DFT results

We ran HISS on Al₃B₁₀Mg₂ (P6/mmm) and found that its C33 is 452.6 GPa, its C44 is 44.41 GPa and its νH is 0.215.

When Mo₂S₅TeW (Cm) is calculated with r²SCAN+D3(BJ), the heat of formation is -0.89 eV/atom.

When a freestanding sheet of chromium selenide bromide is calculated with r²SCAN+rVV10, the maximum site-projected spin moment is 3.033 μ_B.

When the neutral Mg vacancy (V_Mg) in CsLiMgS₂ (C2/m) (30-atom supercell) is calculated with r2SCAN, the mean outward NN displacement Δr around the defect is 0.146 Å and the maximum host-atom displacement is 0.208 Å.

We ran HSE06 on As₂BaLaNi₂ (P-3m1) (remark: doubtful: it includes the strain energy of another functional's geometry) and found that its heat of formation is -1.04 eV/atom.

When Sn incorporated on the Si sublattice (Sn_Si) in Ag₂GeSiTe₄ (Fmm2) (Sn doping level: 16.7%) is calculated with PBEsol, the density of electronic states g(E) within roughly 0.4 eV on either side of the Fermi level is 0.174 states/eV per atom.

We ran HSE06 on Cu₂GeMn (Cmcm) and found that its volume is 13.9 Å3/atom.

When O3-type sodium titanium disulfide(11-20) (thickness t = 3.5 Å) is calculated with BEEF-vdW, the electron work function is 3.91 eV.